First-principles data

Calculations on a C atom (in C6H20HfLaN3O2; bonded to 3 H and N; one of 5 alike) of the adsorbed product of the step La-O-H* + Hf(NMe2)4 → La-O-Hf(NMe2)3* + HNMe2 (earlier: LaCp3 binds at O-H and loses Cp as CpH, then H2O replaces the grafted group's Cp with OH, releasing CpH (twice)) on α-cristobalite SiO2(101) with 4.9 single silanols per nm² (coverage 0.61 per nm²) with HSE06 ΔSCF on r2SCAN+rVV10 geometries (remark: not checked against measurements; the product may have lower forms) yield a C 1s CLS referenced to C bonded to 3 H and N in free Hf(NMe2)4, average of 8 like atoms of 0.21 eV.